DFT results

Within MACE-MPA-0 (machine-learned potential), HfTiSn2S8 (C2/m) is found to have a shear modulus (Hill average) of 24.28 GPa, a Young's modulus (Hill average) of 61.93 GPa, a highest zone-centre vibration of the computed cell of 325.5 cm⁻¹, an energy of mixing from TiSnS4 and HfSnS4 in the Imma structure of 1.449 meV/atom, a Poisson's ratio (Hill average) of 0.275 and a longitudinal speed of sound in a polycrystal of 4.248 km/s.
Within PET-OMat-S (machine-learned potential), CaMg3H8 (Immm) is found to have a shear modulus (Hill average) of 20.50 GPa, a Young's modulus (Hill average) of 53.21 GPa, a highest zone-centre vibration of the computed cell of 1429 cm⁻¹, an energy of mixing from MgH2 and CaH2 in the P42/mnm structure of 12.66 meV/atom, a Poisson's ratio (Hill average) of 0.298 and a longitudinal speed of sound in a polycrystal of 6.991 km/s.
TiMo2IrO8 (P2/m) was studied in MACE-MPA-0 (machine-learned potential), where its shear modulus (Hill average) equals 67.22 GPa, its Young's modulus (Hill average) equals 181.7 GPa and its highest zone-centre vibration of the computed cell equals 658.5 cm⁻¹.
Cs2RbTaO8 (I-42m) was studied in DFT (LDA), where its shear modulus (Hill average) equals 12.95 GPa, its Young's modulus (Hill average) equals 35.07 GPa, its elastic constant C11 equals 83.86 GPa, its elastic constant C12 equals 27.87 GPa, its elastic constant C13 equals 21.12 GPa and its elastic constant C33 equals 58.78 GPa.
Nb5CrGa2 (P-4m2) was studied in PET-OMat-S (machine-learned potential), where its shear modulus (Hill average) equals 46.72 GPa, its Young's modulus (Hill average) equals 126.4 GPa, its highest zone-centre vibration of the computed cell equals 230.7 cm⁻¹ and its energy of mixing from Cr3Ga and Nb3Ga in the Pm-3n structure equals 37.05 meV/atom.
Si3SnGe2 (Cm) was studied in GFN1-xTB (tight binding), where its shear modulus (Hill average) equals 35.36 GPa, its Young's modulus (Hill average) equals 91.73 GPa, its highest zone-centre vibration of the computed cell equals 441.4 cm⁻¹, its energy of mixing from SiGe and SiSn in the Cm structure equals -87.33 meV/atom, its Poisson's ratio (Hill average) equals 0.297 and its Vickers hardness (empirical estimate) equals 5.339 GPa.
Within PET-MAD-S 1.6 (machine-learned potential), InGa2Al3P6 (Cm) is found to have a shear modulus (Hill average) of 43.57 GPa, a Young's modulus (Hill average) of 109.8 GPa, a Poisson's ratio (Hill average) of 0.260, a Vickers hardness (empirical estimate) of 6.580 GPa, a longitudinal speed of sound in a polycrystal of 6.296 km/s and a transverse speed of sound in a polycrystal of 3.584 km/s.
BaSrMg2 (Cm) was studied in PET-MAD-S 1.6 (machine-learned potential), where its shear modulus (Hill average) equals 8.76 GPa, its Young's modulus (Hill average) equals 22.47 GPa, its Poisson's ratio (Hill average) equals 0.282, its longitudinal speed of sound in a polycrystal equals 3.168 km/s, its transverse speed of sound in a polycrystal equals 1.745 km/s and its elastic Debye temperature equals 170.1 K.
Within PET-OMAD-S (machine-learned potential), Zr3Ta2C5 (R-3m) is found to have a shear modulus (Hill average) of 161.8 GPa, a Young's modulus (Hill average) of 398.7 GPa, a Poisson's ratio (Hill average) of 0.232, a longitudinal speed of sound in a polycrystal of 6.913 km/s, a transverse speed of sound in a polycrystal of 4.083 km/s and an elastic Debye temperature of 589.9 K.
Within MACE-MPA-0 (machine-learned potential), Pt3Au2Cu (C2/m) is found to have a shear modulus (Hill average) of 46.88 GPa and a Young's modulus (Hill average) of 130.2 GPa.
TiMoN2 (P-6m2) was studied in PET-OMAD-S (machine-learned potential), where its shear modulus (Hill average) equals 159.7 GPa, its Young's modulus (Hill average) equals 406.0 GPa, its elastic constant C11 equals 505.8 GPa, its elastic constant C12 equals 194.1 GPa, its elastic constant C13 equals 183.1 GPa and its elastic constant C33 equals 528.8 GPa.
Within r2SCAN+D3(BJ)-ATM, Mg2CdZn3O6 (P31m) is found to have a shear modulus (Hill average) of 39.31 GPa, a Young's modulus (Hill average) of 107.5 GPa, a highest zone-centre vibration of the computed cell of 606.4 cm⁻¹, an energy of mixing from CdZnO2 and MgZnO2 in the P3m1 structure of -12.41 meV/atom, a Poisson's ratio (Hill average) of 0.367 and a longitudinal speed of sound in a polycrystal of 6.077 km/s.
Li2NbBiO6 (R3) was studied in MACE-MPA-0 (machine-learned potential), where its shear modulus (Hill average) equals 29.24 GPa, its Young's modulus (Hill average) equals 77.63 GPa, its highest zone-centre vibration of the computed cell equals 675.0 cm⁻¹, its Poisson's ratio (Hill average) equals 0.328, its longitudinal speed of sound in a polycrystal equals 4.555 km/s and its transverse speed of sound in a polycrystal equals 2.307 km/s.
HfSiC2 (P3m1) was studied in PET-OMAD-S (machine-learned potential), where its shear modulus (Hill average) equals 56.55 GPa, its Young's modulus (Hill average) equals 152.6 GPa, its elastic constant C11 equals 293.7 GPa, its elastic constant C12 equals 99.66 GPa, its elastic constant C13 equals 97.33 GPa and its elastic constant C33 equals 347.6 GPa.
Within PET-OMat-S (machine-learned potential), NiCo2SiGe (P3m1) is found to have a shear modulus (Hill average) of 67.67 GPa, a Young's modulus (Hill average) of 180.9 GPa, an elastic constant C11 of 286.7 GPa, an elastic constant C12 of 185.0 GPa, an elastic constant C13 of 95.26 GPa and an elastic constant C33 of 335.5 GPa.
Within MACE-MPA-0+D3(BJ) (machine-learned potential), GeSSe (P3m1) is found to have a shear modulus (Hill average) of 18.82 GPa, a Young's modulus (Hill average) of 49.36 GPa, an elastic constant C11 of 127.4 GPa, an elastic constant C12 of 53.95 GPa, an elastic constant C13 of 13.74 GPa and an elastic constant C33 of 44.81 GPa.
Within SevenNet-l3i5 (machine-learned potential), In2Ga2AlAs4P (Cm) is found to have a shear modulus (Hill average) of 29.95 GPa, a Young's modulus (Hill average) of 76.55 GPa, a highest zone-centre vibration of the computed cell of 341.2 cm⁻¹ and an energy of mixing from In2Ga2AlP5 and In2Ga2AlAs5 in the Cm structure of 2.713 meV/atom.
RhCuF8 (Imm2) was studied in SevenNet-l3i5 (machine-learned potential) (remark: doubtful: the cell is unstable against strain in DFT), where its shear modulus (Hill average) equals 7.71 GPa and its Young's modulus (Hill average) equals 19.60 GPa.
CSi2 (Cm) was studied in PET-OMAD-S (machine-learned potential), where its shear modulus (Hill average) equals 86.92 GPa, its Young's modulus (Hill average) equals 216.8 GPa, its Poisson's ratio (Hill average) equals 0.247, its longitudinal speed of sound in a polycrystal equals 9.542 km/s, its transverse speed of sound in a polycrystal equals 5.530 km/s and its elastic Debye temperature equals 771.6 K.
Within MACE-MPA-0 (machine-learned potential), PdPt5Ga2 (I4/mmm) is found to have a shear modulus (Hill average) of 61.76 GPa, a Young's modulus (Hill average) of 167.7 GPa, a highest zone-centre vibration of the computed cell of 212.2 cm⁻¹, a Poisson's ratio (Hill average) of 0.358, a longitudinal speed of sound in a polycrystal of 4.107 km/s and a transverse speed of sound in a polycrystal of 1.931 km/s.
Within DFT-PBE, YScInN3 (P3m1) is found to have a shear modulus (Hill average) of 95.21 GPa, a Young's modulus (Hill average) of 240.6 GPa, an elastic constant C11 of 327.8 GPa, an elastic constant C12 of 103.2 GPa and an elastic constant C13 of 84.68 GPa.
Within DFT-PBE, In2GaAl2Sb5 (R3m) is found to have a shear modulus (Hill average) of 22.27 GPa, a Young's modulus (Hill average) of 56.86 GPa, an elastic constant C11 of 74.27 GPa, an elastic constant C12 of 30.39 GPa, an elastic constant C13 of 22.02 GPa and an elastic constant C33 of 84.75 GPa.
Within MACE-MPA-0 (machine-learned potential), InGaSb2 (P3m1) is found to have a shear modulus (Hill average) of 21.80 GPa, a Young's modulus (Hill average) of 56.20 GPa, an elastic constant C11 of 74.74 GPa, an elastic constant C12 of 34.59 GPa, an elastic constant C13 of 23.81 GPa and an elastic constant C33 of 85.83 GPa.
Na2TaNbO6 (R3) was studied in SevenNet-0 (machine-learned potential), where its shear modulus (Hill average) equals 51.41 GPa, its Young's modulus (Hill average) equals 133.6 GPa, its elastic constant C11 equals 199.2 GPa, its elastic constant C12 equals 70.35 GPa, its elastic constant C13 equals 69.20 GPa and its elastic constant C33 equals 184.5 GPa.